the reaction Ir(CH2CHCH2)3* → Ir(CH2CHCH2)2* + CH2CHCH2* on Ir(211) precovered with 2.2 CH2CHCH2 per nm², 1.82 nm² cell | optB88-vdW//rev-vdW-DF2 (remark: the same calculation in rev-vdW-DF2 missed its lab check on clean surfaces' barriers) | activation energy from the adsorbed reactant 0.19 eV | apparent activation energy relative to the gas-phase reactant -2.30 eV | ΔETS relative to the clean surface (gas-phase reference for both) 2.83 eV